{"compound": "Ir3Te5Se", "space_group": "P31m, trigonal", "method": "linear response in r2SCAN", "electron-phonon interaction constant λ": 1.03}
{"compound": "Zr2Os", "space_group": "I4/mcm, tetragonal", "method": "linear response in PBEsol", "electron-phonon interaction constant λ": 0.51}
{"compound": "NaPtH3", "space_group": "Pm-3m, cubic", "method": "linear response in r2SCAN", "electron-phonon interaction constant λ": 0.30}
{"compound": "Li2AgB", "space_group": "P-3m1, trigonal", "method": "linear response in PBEsol", "electron-phonon interaction constant λ": 0.33}